Computed values

## the gas-phase reaction BiBr → Bi + Br
PBE0-D3(BJ) results
remark: spin-orbit coupling is treated only roughly
Bi-Br distance to the leaving ligand in the reactant: 2.574 Å
total Wiberg-Mayer bond order to the leaving ligand: 1.05
relaxed force constant of the bond that breaks: 176 N/m
Bader charge on the leaving ligand in the reactant: -0.47 e
electronic dissociation energy to unrelaxed fragments: 269 kJ/mol